Simulation summary

Compound  Space group  Theory  Magnetic moment [μ_B/atom]
AlGa3N4  Pm, monoclinic  HSE06+D3  0.00